First-principles data

crystal, space group, case, functional, remark, result
a-SiO2 surface at a coverage of 4.1 OH/nm², -, "band of the bend of OH bonded to Si (mixed with the Si-O stretch of OH bonded to Si; O-C stretch of CH3 bonded to O; 2 modes per cell) at the reacting site after the step O-H* + Si(nPr)(OMe)3 → O-Si(nPr)(OMe)2* + MeOH, 1.5 nm² cell", r²SCAN+rVV10, "not checked against measurements; one small patch, and a learned potential made the glass; the product may have lower forms", "infrared intensity (per cell, field normal to the surface) 37 km/mol"
zincblende boron phosphide, -, "F on the P site (FP), charge +1, 1 unpaired electron, F relaxed off the site", r²SCAN + T-matrix, not checked against measurements; leaves out scattering by the defect's spin or reorientation, "lowest resonant phonon-scattering frequency (sharp or broad, from the scattering phase shifts) 4.3 THz"
reaction Mo((CH3)3CN)2Cl2(g) + 1/2 Si2H6(g) → Mo(s) + 2 CH3C(CH2)CH3(g) + SiCl2(g) + 5/2 H2(g) + N2(g), -, -, RPBE//rev-vdW-DF2, "this method missed its lab check, putting depositions too far uphill", electronic reaction energy 1.98 eV; reaction free energy with each gas at 1 bar (200 °C) -1.94 eV; reaction free energy with each gas at 1 bar (300 °C) -2.65 eV; reaction free energy with each gas at 1 bar (400 °C) -3.36 eV
Zn adatom on a free-standing 1H-MoTe2 monolayer containing a single top-layer Te vacancy, -, -, HSE06+rVV10 on r²SCAN+rVV10 geometries, not checked against measurements; assumes that the spin changes freely, barrier to pass through the sheet from where it lands (from above) 3.18 eV; barrier to pass through the sheet from where it lands (from below) 1.26 eV
gas-phase reaction Nb(CH3)3Cl2 + N2H4 → Nb(NH2NH)(CH3)3Cl + HCl, -, -, transition-state theory with Eckart tunneling on PW6B95-D3(BJ)//ωB97X-D3(BJ), the same calculation in ωB97M-V missed its lab check on rates; a lower saddle may exist; a far lower saddle may exist; another path may be far faster, "log10 of the rate constant in cm³ molecule⁻¹ s⁻¹ (100 °C, high-pressure limit) -20.1; log10 of the rate constant in cm³ molecule⁻¹ s⁻¹ (200 °C, high-pressure limit) -19.0; log10 of the rate constant in cm³ molecule⁻¹ s⁻¹ (300 °C, high-pressure limit) -18.1; log10 of the rate constant in cm³ molecule⁻¹ s⁻¹ (400 °C, high-pressure limit) -17.5"
a free-standing (100) film of 6 cation layers cut from polar orthorhombic (Pca21) HfO2, -, "polar axis c, 1×2 cell, bare, doped with 2 Lu for Hf and 1 O vacancy per 51 Å² cell, dopants in the outermost cation layer", r²SCAN+rVV10, not checked against measurements; the doped film is only metastable, mean effective coordination number of Lu 4.15; mean bond length of Lu 2.079 Å; mean Bader charge of Lu 2.06 e; shortest distance from Lu to Lu 3.74 Å; shortest distance from Lu to O vacancy 2.30 Å; mean change in the bond vectors far from the dopants 0.01 Å
amorphous Ga-Zn oxide (Ga:Zn = 2:1), -, "O atom (bonded to 1 Ga and 2 Zn; 2.46 Å from the defect) at an O vacancy holding two H (charge +2; as one H on metal and a hydroxyl; the missing O was bonded to 2 Ga and 1 Zn; nearest metals Ga at 1.8 Å, Ga at 1.9 Å, Zn at 3.2 Å, Ga at 3.4 Å and Ga at 3.5 Å)", DFT-r2SCAN, such values missed their lab check; a learned potential made the glass, quadrupole coupling C_Q of ¹⁷O 4.73 MHz; field-gradient asymmetry η 0.21
the reaction NiI* → Ni* + I* on Al-terminated Ni2Al3(10-11), -, -, rev-vdW-DF2, this method puts whole depositions too far uphill, reaction energy (each species adsorbed separately) 0.26 eV
IGZO (InGaZnO4), P2/m, "Hf–Zn complex (HfIn–ZnGa), Ga and Zn ordered in rows, charge +1, spin 1/2, on the In site with 6 O at a mean 2.19 Å, about Cs symmetry, nucleus: Zn with 5 O at 1.96 to 2.20 Å, 2.05 Å from the atom with the most spin, mean of 2 alike", DFT-HSE06, the isotropic part lacks core polarization, principal ⁶⁷Zn hyperfine value (smallest in size) -10.8 MHz; principal ⁶⁷Zn hyperfine value (middle in size) -11.3 MHz; principal ⁶⁷Zn hyperfine value (largest in size) -12.6 MHz
amorphous Ga2O3 (a-Ga2O3), -, "Ga atom (bonded to 5 O; 3.88 Å from the defect) at an O vacancy holding one H (charge +1; as H on metal; the missing O was bonded to 3 Ga; nearest metals Ga at 1.6 Å, Ga at 2.8 Å, Ga at 3.0 Å, Ga at 3.1 Å and Ga at 3.3 Å)", HSE06 on r²SCAN geometries, such values missed their lab check; a learned potential made the glass, quadrupole coupling C_Q of ⁷¹Ga -7.7 MHz
the reaction Co(iPr-dad)2* → Co(CH3CH(CH3)NCHCNCH(CH3)CH3)(iPr-dad)* + H* on Si-terminated CoSi2(111) precovered with 5.4 Cl per nm², -, "1.49 nm² cell, iPr-dad: 1,4-diisopropyl-1,4-diazabutadiene", harmonic transition-state theory on rev-vdW-DF2, "this method missed its lab check on clean surfaces' barriers; the barrier may be too high, as the path starts above the reactants' lowest state; may be too fast, as any rise to the separated fragments isn't counted", log10 of the forward rate constant in s⁻¹ (200 °C) 4.5; log10 of the forward rate constant in s⁻¹ (300 °C) 6.1; log10 of the forward rate constant in s⁻¹ (400 °C) 7.2
bare ZrN(100), -, "ordered monolayer of the amine C8H19N (R-NH2 → RNH2*, R = octyl), 4.77 molecules per nm², 1 per cell", optB88-vdW on rev-vdW-DF2 geometries, not checked against measurements; noisy by about 0.05 eV, work function of the uncoated surface 2.71 eV
reaction Ni(EtCp)2* → Ni(EtCp)* + (EtCp)* on Ni/Si-terminated NiSi(111) precovered with 2.6 Si per nm², -, 1.54 nm² cell, harmonic transition-state theory on r²SCAN+rVV10//rev-vdW-DF2, "the same calculation in rev-vdW-DF2 missed its lab check on clean surfaces' barriers; DFT didn't follow the whole path; may be too fast, as any rise to the separated fragments isn't counted", log10 of the forward rate constant in s⁻¹ (200 °C) -1.1; log10 of the forward rate constant in s⁻¹ (300 °C) 1.3; log10 of the forward rate constant in s⁻¹ (400 °C) 3.0; log10 of the reaction probability per collision from the gas (300 °C) -4.4
gas-phase reaction RuCl4 + H2O2 → Ru(OOH)Cl3 + HCl, -, -, ωB97M-V//ωB97X-D3(BJ), spin-contaminated, Eckart tunneling factor at the highest transition state (100 °C) 1.8; Eckart tunneling factor at the highest transition state (200 °C) 1.4; Eckart tunneling factor at the highest transition state (300 °C) 1.3; Eckart tunneling factor at the highest transition state (400 °C) 1.2
gas-phase reaction Rh(iPr-amd)(chd) → Rh(iPr-amd) + chd, -, "chd: 1,3-cyclohexadiene, iPr-amd: N,N'-diisopropylacetamidinato", a collision-limit estimate on ωB97M-V//PBE0-D3(BJ), "not checked against measurements; unsure, as CCSD(T) disagrees; a ground state's spin is unsure", log10 of an upper bound on the high-pressure rate constant in s⁻¹ (400 °C) -2.2
the reaction SiH2Cl2* → SiH2Cl* + Cl* on Si-terminated NbSi2(10-12) precovered with 3.9 N(CH3)2 per nm², -, 1.53 nm² cell, optB88-vdW//rev-vdW-DF2, "the same calculation in rev-vdW-DF2 missed its lab check on clean surfaces' barriers; the barrier may be far too high, as the path may not begin at the reactant's lowest pose; the layer rearranges into a higher form than its reference, and a lower one may exist; getting through the layer probably has a higher barrier; the saddle is mainly another motion than the bond's breaking; it binds differently on the clean surface; further bonds break past the saddle", "energy of the transition state less that on the clean surface, both relative to the gas 0.73 eV"
Al3Ru2, I4/mmm, "fluorine atoms randomly occupying ruthenium lattice sites, 6.0 per 100 lattice sites, or 15% of the Ru sites", DFT-PBEsol, many defects may have changed form on relaxing; not fully relaxed, density 6.25 g/cm³; volume change from the perfect crystal with as many sites (uncertain by 0.5 points or more) 1.9 %
the reaction CH3CH(CH3)OH* → CH3CH(CH3)O* + H* on Ru(0001) precovered with 1.3 cod per nm², -, "1.59 nm² cell, cod: 1,5-cyclooctadiene", rev-vdW-DF2, this method missed its lab check on clean surfaces' barriers, activation barrier from the adsorbed reactant 0.54 eV
H-terminated Ge(110) (one H per top Ge) with 8.8 O per nm² adsorbed, -, 1.36 nm² cell, r²SCAN+rVV10, this method missed its lab check on level shifts, highest occupied level of the slab's upper half (relative to vacuum) -5.85 eV; lowest unoccupied level of the slab's upper half (relative to vacuum) -4.84 eV
amorphous gallium zinc oxide with an atomic Ga:Zn ratio of 5:1, -, "O atom (bonded to 3 Ga; 3.92 Å from the defect) at an O vacancy (charge +2; the missing O was bonded to 3 Ga; nearest metals Ga at 1.9 Å, Ga at 2.6 Å, Ga at 2.8 Å, Ga at 3.0 Å and Ga at 3.0 Å)", LAK on r²SCAN geometries, such values missed their lab check; a learned potential made the glass; includes a lasting rearrangement of the glass, quadrupole coupling C_Q of ¹⁷O 4.80 MHz
NH3 on PF3-precovered Rh(111) (3.0 PF3/nm²), -, 1.01 nm² cell, rev-vdW-DF2, -, shortest bond from adsorbate N to surface Rh 2.14 Å; longest N-H bond length within the adsorbate 1.03 Å
non-crystalline GeSe2, -, "reaction Ge-Se + HBr → Ge-Br + H-Se of one molecule with one Ge-Se bond, at one 2.36 Å bond picked as typical, with the attacked Ge bonded to 4 Se, and the leaving Se to 2 Ge at an angle of 102° to the bond", rev-vdW-DF2 on r²SCAN+rVV10 geometries, the same calculation in r2SCAN+rVV10 missed its lab check on reaction energies; a learned potential made the glass, "reaction energy (from the free gas and the empty glass, negative if favourable) 0.29 eV"
diamond cubic silicon, Fd-3m, "Se–H complex (Se_Si–H_i), charge 0, spin 1/2, about C3v symmetry, nucleus: Si with 1 H at 1.53 Å and 3 Si at 2.33 Å, 4.59 Å from the atom with the most spin", r²SCAN on HSE06 geometries, the cell is far too small for this state, net spin on the atom (in its Voronoi cell) 0.006 electrons
zincblende gallium arsenide, -, "interstitial Ti (Ti_i), charge +2, spin 1, about C3v symmetry, nucleus: Ga with 4 As at 2.44 to 2.46 Å, 6.21 Å from the atom with the most spin, mean of 3 alike", DFT-HSE06, the isotropic part lacks core polarization, isotropic ⁶⁹Ga hyperfine coupling a 3.20 MHz; axial ⁶⁹Ga hyperfine coupling b (A∥ = a + 2b) 0.12 MHz
an O vacancy near the interface of SiO2 on the polar faces of 4H-SiC (model 3), -, "0.7 Å into the amorphous SiO2 from interface 1, the Si face, (0001), of 4H-SiC against SiO2, total charge 0, reaction: among the atoms of Si-Si + H2, a step that breaks H-H and forms Si-H and Si-H", r²SCAN + harmonic transition-state theory, one path at one site in one model; a more direct path may be much lower; only H's modes are counted; no tunnelling; not checked against measurements, "kinetic isotope effect on the forward rate, hydrogen over deuterium (at 125 °C) 1.8; kinetic isotope effect on the forward rate, hydrogen over deuterium (at 400 °C) 1.9; kinetic isotope effect on the reverse rate, hydrogen over deuterium (at 125 °C) 2.6; kinetic isotope effect on the reverse rate, hydrogen over deuterium (at 400 °C) 1.9"
ordered Ga0.75Al0.25P, P-43m, "Re on the Ga site (ReGa), an ordered alloy", DFT-r2SCAN, -, Bader charge of the Re atom (defect charge +2) 0.73 e; Bader charge of the Re atom (defect charge +1) 0.66 e; Bader charge of the Re atom (defect charge 0) 0.56 e; Bader charge of the Re atom (defect charge -1) 0.45 e
a-In–Ga–Zn–O with cation ratio In:Ga:Zn = 3:1:1, -, "O atom (bonded to 2 In and 2 Ga; to 2 In and 1 Ga without the defect; 3.46 Å from the defect) at interstitial H (charge -1; as a hydroxyl; nearest metals Ga at 2.5 Å, In at 2.7 Å, Ga at 2.7 Å, In at 2.9 Å and Ga at 3.1 Å)", HSE06 on r²SCAN geometries, "such values missed their lab check; a learned potential made the glass; it may ionize in a larger cell; metals trap two of the electrons, and in HSE06 such forms are almost never as stable as charge +1; includes a lasting rearrangement of the glass", quadrupole coupling C_Q of ¹⁷O 3.89 MHz
polar orthorhombic (Pca21) Hf0.5Zr0.5O2 with Al on 6.25% of the cation sites and Cl on 3.12% of the anion sites, -, "stress-free, one quasi-random Hf15Zr15Al2O62Cl2 cell, lowest unconstrained path found for polarization reversal in 32 formula units", HSE06 on r²SCAN+rVV10 geometries, -, calculated band gap (at the transition state) 5.8 eV
hexagonal gallium nitride, -, "Ge–vacancy complex (GeGa–VN), net spin 0 μB at charge +2 and 1 μB at charge +1, in a metastable form at charge +1", DD-r²SCAN, the pair isn't bound at some charges; such values missed their lab check, vertical emission energy if radiative (electron capture at charge +2) 0.44 eV; vertical photoionization energy (electron release from charge +1) 2.03 eV; vertical emission energy if radiative (hole capture at charge +1) 1.66 eV; vertical photoionization energy (hole release from charge +2) 3.25 eV
clean (111) surface of platinum, -, "C atom (bonded to 3 H and Si; one of 3 alike) of intact adsorbed SiMe3(NMe2), coverage 0.94 per nm²", r²SCAN ΔSCF on r²SCAN+rVV10 geometries, not checked against measurements, "core-level C 1s binding-energy shift (relative to C bonded to 3 H and Si in gaseous SiMe3(NMe2), after adding the adsorbate-free surface's work function) -0.29 eV; initial-state part of the C 1s shift (relative to C bonded to 3 H and Si in gaseous SiMe3(NMe2), after adding the adsorbate-free surface's work function) 1.72 eV; final-state (screening) part of the C 1s shift (relative to C bonded to 3 H and Si in gaseous SiMe3(NMe2), after adding the adsorbate-free surface's work function) -2.01 eV"
the intermediate in the aqueous oxidation of the Al-P bond of AlCl2(H2O)-PH2 (a cluster model of AlP) by Br2, -, "3 further explicit waters, etchant at 1 mol/L, multistep oxidation; at this point: with the bond whole and no new group other than water on the metal after the oxidant has split", B3LYP-D4/C-PCM, -, Al-P distance (bond to the leaving group) 2.585 Å
α-Al2O3, R-3c, "interstitial Ir, charge +2, spin 1/2, about Ci symmetry, nucleus: Al with 6 O at 1.81 to 1.99 Å, 3.75 Å from the atom with the most spin, mean of 2 alike", DD-PBE0 on HSE06 geometries, the isotropic part lacks core polarization, isotropic ²⁷Al hyperfine coupling a 7.69 MHz; axial ²⁷Al hyperfine coupling b (A∥ = a + 2b) 1.25 MHz